First-principles data

PBEsol on r2SCAN geometries gives vanadium-site Au in vanadium aluminium carbide (#194) (remark: not checked against measurements) a solution energy of Au relative to bulk Au and bulk V of 3.24 eV.